amorphous-phase InGaZnO₄, Ga atom (bonded to 4 O; 3.30 Å from the defect) at an O vacancy (charge +2; the missing O was bonded to 2 In and 1 Ga; nearest metals Ga at 2.1 Å, In at 2.5 Å, In at 2.5 Å, Ga at 2.6 Å and Ga at 3.3 Å)
functional: HSE06 on r2SCAN geometries
remark: such values missed their lab check; a learned potential made the glass
⁷¹Ga QCC (C_Q): -21.5 MHz